DFT results

Crystal  Symmetry  Case  Theory  Remark  Result
N₂O adsorbed on single-layer WSe₂ without a substrate  -  non-dissociative adsorption, θ = 0.66 nm⁻²  ωB97M-V//r²SCAN+rVV10  not checked against measurements  E_slab+ads − E_slab − E_ads,free -0.20 eV
Sn on Si's site near the interface of Si4O5N2 on Si(001)  -  1.2 Å into the amorphous Si4O5N2 from interface 2, at a site bonded to 1 N + 3 O  HSE06  one site in one model  total spin magnetisation in charge state -1 1 μB; shortest bond length of the Sn atom, to O, charge state -1 1.992 Å; atomic charge of Sn in the intrinsic atomic orbital basis, charge state -1 1.30 e; max. Hirshfeld spin per atom (Sn, q = -1) 0.51 μB
reaction Hf(NH2)CpCl3* → HfCp(NH)Cl3* + H* on Hf/N-terminated HfN(100)  -  -  RPBE//rev-vdW-DF2  -  activation energy from the adsorbed reactant 1.13 eV
rutile TiO₂  P4₂/mnm  Cr incorporated on the Ti sublattice (Cr(Ti)), net magnetization 2 μB (q = 0), 3 μB (q = -1)  DD-r²SCAN  depends on the cell's size; the host also self-traps holes; such barriers missed their lab check, and real ones can be far lower  Marcus barrier height for hole trapping at the defect with charge -1 0.00 eV
the fourth transition state in the aqueous cleavage of the Si-O bond of SiF3-OAl(OH)3⁻ (a cluster model of a silicate of Al) by water (helped by H3PO4)  -  3 further explicit waters, etchant at 1 mol/L, associative path; at this point: H transfer  ωB97M-V/SMD//B3LYP-D4  -  Wiberg bond index of the Si–O bond to the leaving group 0.49; IAO-derived charge of the silicon center 1.94 e; leaving-oxygen IAO charge -0.86 e
alpha-quartz SiO₂  -  Hf-S pair (Hf(Si)–S(O)), charge -1, spin 1/2, about C1 symmetry, nucleus: Si with 4 O at 1.60 to 1.62 Å, 4.89 Å from the atom with the most spin  r²SCAN on HSE06 geometries  this charge is never the stable one; the isotropic part lacks core polarization  isotropic hyperfine constant a(²⁹Si) -43.1 MHz; ²⁹Si anisotropic HFCC A_aniso (A∥ = A_iso + 2A_aniso) -1.81 MHz
Mo₃Si  Pm-3n  structure type Cr₃Si, shear plane (001), shear direction [010], other σ_ij = 0  r2SCAN  -  minimum acoustic wave modulus ρv_min² (21% shear strain) 51.4 GPa; minimum acoustic wave modulus ρv_min² (28% shear strain) 29.4 GPa
W  Pm-3n  A15 crystal, shear plane (011), shear direction [100], cell otherwise free to relax  r2SCAN  -  strain normal to the shear plane at 21% shear strain 1.1 %; strain normal to the shear plane at 24.5% shear strain 1.4 %; strain normal to the shear plane at 25.8% shear strain 1.7 %; strain normal to the shear plane at 28% shear strain 2.0 %; strain normal to the shear plane at 31.5% shear strain 2.9 %